| Formula | Space group | System | Functional | Result | observed |
|---|---|---|---|---|---|
| TlFe3(SO4)2(OH)6 | R-3m | - | r2SCAN+U | average phonon frequency of the Tl atoms 56 cm^-1; average phonon frequency of the Fe atoms 245 cm^-1; average phonon frequency of the H atoms 1656 cm^-1; average phonon frequency of the S atoms 675 cm^-1; average phonon frequency of the O atoms 470 cm^-1 | - |
| MnTiVSe₄ | Cm, monoclinic | - | HSE06 | electronic contribution to the dielectric constant 12.2; refractive index 3.49; optical anisotropy Δn 0.690; normal-incidence reflectance below the band gap 0.307; αel 26.8 Å³ per formula unit | - |
| LaAuIn | P6̄2m, hexagonal | - | PBEsol with spin–orbit coupling | electron-phonon coupling parameter λep 0.26; proportion of the total e-ph coupling strength λ carried by the three lowest-lying branches 28 %; superconducting transition temperature 0.00 K; superconducting Tc from anisotropic theory 0.00 K; electronic specific heat coefficient γ including electron-phonon enhancement 4.0 mJ/(K² mol of formula units); sum of the spin-up and spin-down DOS at the Fermi energy 0.45 per eV per atom | - |
| Nd₂MgRuO₆ | P2₁/c, monoclinic | - | r2SCAN and HSE06 | static dielectric constant ε0 17.1 | - |
| CuZn2AlS4 | I-42m | - | r²SCAN | electronic contribution to the dielectric constant 5.72; vibrational part of the static dielectric constant 2.58; refractive index 2.39; optical anisotropy Δn 0.010; normal-incidence reflectance below the band gap 0.168; αel 22.1 Å³ per formula unit | - |
| 2H-LaBr2 | P63/mmc | at 300 K | r2SCAN+rVV10 | κL,a 6.6 W/m-K; LTC along the b-axis 6.6 W/m-K; phonon thermal conductivity parallel to c 0.93 W/m-K | - |
| LaF₃ | P6₃cm, hexagonal | - | r²SCAN | refractive index for light polarized perpendicular to the c axis 1.664; index of refraction for c-polarized light 1.660 | LaF3 (P-3c1): refractive index = 1.6 (single crystal, at 1064 nm, in the basal plane), refractive index = 1.6095 (at 435.83 nm, along c) |
| Y₂VO₄(AsO₄) | I4̄m2, tetragonal | at 300 K | r²SCAN | cubic-to-harmonic force ratio in percent at classical thermal displacements 14; four-phonon share of heat-carrying phonon scattering in per cent 6; tunnelling contribution as a percentage of thermal conductivity 4 | - |
| BaSrMnO₄ | I4mm, tetragonal | - | r2SCAN+U and HSE06 | ωLO,max 674 cm^-1 | - |
| Ga₂Te₂S | Cc, monoclinic | at 300 K | r2SCAN+rVV10 | frequency ω at which the normalized cumulative κL reaches 50% 26 cm^-1; frequency ω at which the normalized cumulative κL reaches 90% 74 cm^-1 | - |
| PrP₅ | P2₁/m, monoclinic | - | HSE06 | smallest principal value of intrinsic σ/τ at room temperature 3.6e-05 ×10¹⁸ per Ω m s; smallest principal value of intrinsic σ/τ at 600 K 0.018 ×10¹⁸ per Ω m s; smallest principal value of intrinsic σ/τ at 900 K 0.19 ×10¹⁸ per Ω m s | - |
| WMo₂Se₆ | P3m1, trigonal | conduction electrons | HSE06 with spin–orbit coupling | S (900 K, doping 1e+18 cm⁻³) -734 μV K⁻¹; S (900 K, doping 1e+19 cm⁻³) -541 μV K⁻¹; S (900 K, doping 1e+20 cm⁻³) -344 μV K⁻¹; S (900 K, doping 1e+21 cm⁻³) -158 μV K⁻¹ | - |